DFT results

| Crystal | Symmetry | Case | Functional | VBM depth below vacuum [eV] |
|---|---|---|---|---|
| NbBa₂F₈ | Cm, monoclinic | (130) face, top layer F, then F, from the bulk band edges | HSE06 | 5.45 |
| HgMg₃Te₄ | P4̄3m, cubic | (110) face, top layer MgHgTe₂, then Mg₂Te₂, from the bulk band edges | r2SCAN+rVV10 | 5.99 |
| ZnCoP2O7 | P21/c | (010) surface, ending in Zn over Co, from the bulk band edges | r2SCAN+U | 6.74 |
| GeSb2Te4 | Pbam | (110) surface, ending in Sb over 2 Te, from the bulk band edges | HSE06 | 4.47 |
| V₄SrO₁₀ | P1̄, triclinic | (001) face, top layer O, then 2 O, 2 O, O and 4 V, from the bulk band edges | r2SCAN+U | 5.90 |
| MoK₂O₃S | C2/m, monoclinic | (100) face, top layer K, then O, from the bulk band edges | HSE06 | 4.71 |
| Ag₅LaBa₂S₆ | C2/m, monoclinic | (010) face, top layer Ag5LaBa2S6, then Ag5LaBa2S6, from the bulk band edges | r2SCAN | 4.59 |
| Ir₂CaO₆ | P3̄1m, trigonal | (0001) face, top layer half a plane of Ca, then 3 O, from the bulk band edges | r2SCAN | 6.18 |
| sulvanite-type NbCu₃Te₄ | - | (110) face, top layer half a plane of Cu₂Te₂, then CuNbTe₂, from the bulk band edges | r2SCAN+rVV10 | 4.63 |
| Ge₇Si₉ | P1, triclinic | (120) face, top layer Ge₃Si₅, then Ge₄Si₄, from the bulk band edges | r2SCAN | 4.91 |
| MgSeO₃·2H₂O | P2₁/c, monoclinic | (001) face, top layer O, then OH, from the bulk band edges | HSE06 | 8.10 |
| CaCoN3 | C2/m | (010) surface, ending in CaCoN3 over CaCoN3, from the bulk band edges | r2SCAN | 2.96 |
| Ta₂AlO₆ | P4₂/mnm, tetragonal | (001) face, top layer TaO₂, then AlO₂, from the bulk band edges | HSE06 | 5.58 |
| InSb₂S₄F | C2/m, monoclinic | (201̄) face, top layer S, then Sb, from the bulk band edges | HSE06 | 5.65 |
| HgMg₃Se₄ | P4̄3m, cubic | (210) face, top layer half a plane of Mg, then Se, Mg (out of MgHg) and Se, from the bulk band edges | r2SCAN+rVV10 | 6.70 |
| Ag2CdSiS4 | Pmn21 | (110) surface, ending in Cd over S, from the bulk band edges | r2SCAN | 5.57 |